DFT results

BaPd2Al (No. 59), (100) facet, 6.5 Å thin film | MS-PBEl (remark: doubtful: it includes the strain energy of another functional's geometry) | surface energy per unit area: 0.89 J m⁻²